- Ba2NiNbO6 (space group R-3m): r2SCAN+U (remark: the magnetic order is undecided) largest local moment 1.65 μB, magnetization 0.09 T, spin polarization ratio at the Fermi energy (absolute value) 100 %, magnetic energy difference ΔE = E_other − E_FM (lowest-energy other order) 1 meV per magnetic atom
- BaLaZnFeO5 (space group P4mm): HSE06 largest local moment 3.75 μB, magnetization 0.00 T, magnetic energy difference ΔE = E_other − E_FM (lowest-energy other order) -150 meV per magnetic atom
- CuMg4O5 (space group C2/m): r2SCAN+U largest local moment 0.69 μB, magnetization 0.00 T, magnetic energy difference ΔE = E_other − E_FM (lowest-energy other order) -1 meV per magnetic atom
- Cs16Li16Co7O27(BO3)(O2) (space group P1): r2SCAN+U (remark: the magnetic order is undecided) largest local moment 2.95 μB, magnetization 0.06 T, magnetic energy difference ΔE = E_other − E_FM (lowest-energy other order) -5 meV per magnetic atom
- CaScSb (space group P4/nmm): r2SCAN+rVV10 (remark: the magnetic order is undecided) largest local moment 0.42 μB, magnetization 0.00 T, spin polarization ratio at the Fermi energy (absolute value) 0.00 %, magnetic energy difference ΔE = E_other − E_FM (lowest-energy other order) -1.7 meV per magnetic atom
- CaCdFeAlO5 (space group P212121): r2SCAN largest local moment 3.78 μB, magnetization 0.00 T, magnetic energy difference ΔE = E_other − E_FM (lowest-energy other order) -233 meV per magnetic atom
- Zr2VAl3 (space group R-3m): r2SCAN largest local moment 2.08 μB, magnetization 0.00 T, spin polarization ratio at the Fermi energy (absolute value) 0.00 %, magnetic energy difference ΔE = E_other − E_FM (lowest-energy other order) -347 meV per magnetic atom
- La23Pt7Cd4 (space group P63mc): r2SCAN (remark: the magnetic order is undecided) largest local moment 0.09 μB, magnetization 0.00 T, spin polarization ratio at the Fermi energy (absolute value) 2 %, magnetic energy difference ΔE = E_other − E_FM (lowest-energy other order) 2 meV per magnetic atom
- Fe3Co2B3 (space group I-42m): r2SCAN largest local moment 2.40 μB, magnetization 1.55 T, spin polarization ratio at the Fermi energy (absolute value) 43 %, magnetic energy difference ΔE = E_other − E_FM (lowest-energy other order) 19 meV per magnetic atom
- NaTl3Cr2V2Cl12 (space group P1): r2SCAN (remark: the magnetic order is undecided) largest local moment 3.37 μB, magnetization 0.00 T, magnetic energy difference ΔE = E_other − E_FM (lowest-energy other order) -81 meV per magnetic atom
- tripotassium hexafluorocuprate (space group Ia-3): r2SCAN (remark: the magnetic order is undecided) largest local moment 1.22 μB, magnetization 0.13 T, magnetic energy difference ΔE = E_other − E_FM (lowest-energy other order) 0.0 meV per magnetic atom
- Ni12ZnSb3 (space group P4/mmm): r2SCAN (remark: the magnetic order is undecided) largest local moment 0.49 μB, magnetization 0.06 T, spin polarization ratio at the Fermi energy (absolute value) 27 %, magnetic energy difference ΔE = E_other − E_FM (lowest-energy other order) 1 meV per magnetic atom